First-principles data

TiPdGe (P-62m, No. 189), uniaxial ε_[1-100] = +2%, ε<sub>⊥</sub> = 0 | DFT-HSE06 | calculated bandgap: 0.0 eV
LiCu<sub>2</sub>F<sub>6</sub> (P321, No. 150) | DFT-PBEsol | calculated bandgap: 0.0 eV
Hf3NbCN2 (Imm2), +1% uniaxial strain along [001], other dimensions held | DFT-r2SCAN | calculated bandgap: 0.0 eV
Sc<sub>2</sub>ZrCo<sub>3</sub> (P4/mmm, No. 123) | vdW-DF-cx | calculated bandgap: 0.0 eV
Ag2InGaS4 (I-42m) | PBE0 | calculated bandgap: 2.2 eV
TaRu<sub>3</sub> (Pm-3m, No. 221) | DFT-HSE06 | calculated bandgap: 0.0 eV
Nb<sub>4</sub>Co<sub>5</sub>Ni<sub>3</sub> (Pm, No. 6) | DFT-r2SCAN | calculated bandgap: 0.0 eV
In<sub>2</sub>Sb<sub>7</sub> (P-31m, No. 162) | rSCAN | calculated bandgap: 0.0 eV
MgTl2HfTe4 (P42/mcm) | vdW-DF2 | calculated bandgap: 0.0 eV
Cs<sub>3</sub>RbRhO<sub>4</sub> (Cm, No. 8) | M08-HX | calculated bandgap: 5.1 eV
SrSnTi2O6 (R3), on the lattice of SrSnHf2O6 | GW (G0W0@HSE06) | calculated bandgap: 3.6 eV
MnFe8Co2Ni (Pmm2), on the lattice of MnFe8Pt2Ni | DFT-HSE06 (remark: doubtful: the cell isn't fully relaxed) | calculated bandgap: 0.0 eV